Calculated properties

At the PET-OMat-S (machine-learned potential) level, MgZnO2 [R-3m] (+1.5% uniaxial strain along [11-20]) shows an E(ε) − E(0) of 1.434 meV per atom and a uniaxial stress σ (positive in tension) of 3.085 GPa.